When a sheet of MoSe2 (-1% biaxial strain in its plane) is calculated with RPBE, the valence band maximum below the vacuum level is 5.2 eV.
We ran DFT (r2SCAN) on MnCo6Pt (space group P4/mmm) (-0.75% biaxial strain in the (100) plane) and found that its magnetization M is 1.8 μ_B/atom.